Simulation summary

HSE06 run on MgBeSi2P4 [I-4], Mg vacancy (remark: further charges may be stable) finished: charge-state transition level (4+/3+) referenced to the VBM = 0.30 eV, charge-state transition level (4+/3+) under the CBM = 1.68 eV, charge-state transition level (3+/2+) referenced to the VBM = 0.34 eV, charge-state transition level (3+/2+) under the CBM = 1.64 eV, charge-state transition level (2+/0) referenced to the VBM = 0.73 eV, charge-state transition level (2+/0) under the CBM = 1.25 eV
r2SCAN run on Ga0.75Cu0.25N [P63mc], random alloy finished: mixing enthalpy = 85.7 meV/atom, regular solution parameter Ω = 0.914 eV per shared site, total spin moment per atom = 0.15 μB/atom, theoretical density = 6.03 g/cm^3, relative volume of mixing ΔV_mix/V_Vegard = 1.2 %
DD-RSH-CAM run on LaCuTeS [P21/c], Cu vacancy finished: charge-state transition level (0/1−) referenced to the VBM = 0.01 eV, charge-state transition level (0/1−) under the CBM = 1.08 eV
r2SCAN with HSE06 band edges run on Ba2VN3 [Cmce], O on N's site, site 8f at 0 0.1 0.37, in the growth that favours it most (remark: further charges may be stable) finished: E_form at the VBM (q = +1) = -1.78 eV, E_form at the VBM (q = 0) = 0.54 eV
r2SCAN with HSE06 band edges run on forsterite (Mg2SiO4) [Pnma], Mn on Mg's site, site 4c at 0.22 0.25 0.49 finished: charge-state transition level (2+/1+) referenced to the VBM = 1.44 eV, charge-state transition level (2+/1+) under the CBM = 5.26 eV, charge-state transition level (1+/0) referenced to the VBM = 2.61 eV, charge-state transition level (1+/0) under the CBM = 4.08 eV
HSE06 run on galena (PbS) [Fm-3m], phosphorus incorporated on the sulfur sublattice (P_S) finished: charge-state transition level (0/1−) referenced to the VBM = 0.00 eV, charge-state transition level (0/1−) under the CBM = 0.81 eV
HSE06 run on beta-Si3N4, hafnium-oxygen pair (Hf_Si–O_N) finished: total magnetisation (charge state +1) = 0 Bohr magnetons, total magnetisation (charge state -3) = 0 Bohr magnetons
HSE06 run on Na2TiCl4 [Pbam], (010) surface, ending in Na over Cl, from the bulk band edges finished: ionization energy = 4.90 eV
r2SCAN with HSE06 band edges run on BN [F-43m] finished: Fermi-level limit for hole doping measured upward from the top of the valence band = -0.36 eV, depth of the n-type pinning level below E_C = 0.08 eV
r2SCAN+rVV10 run on V2Te3 [C2/m] finished: formation energy from the elements = -0.43 eV/atom
r2SCAN+rVV10 with HSE06 band edges run on NbOF3 [Cmcm], antisite fluorine on the oxygen sublattice (F_O), at the defect's most favorable μ limit (remark: further charges may be stable; Its formation energy is below zero at every Fermi level, so either the crystal takes up this defect in bulk, or a competing phase that would limit it isn't listed) finished: E_form at the VBM (q = +1) = -4.19 eV
r2SCAN run on PrCuIn [P-62m], (0001) surface, ending in Pr3Cu over Cu2In3 finished: work function φ = 2.78 eV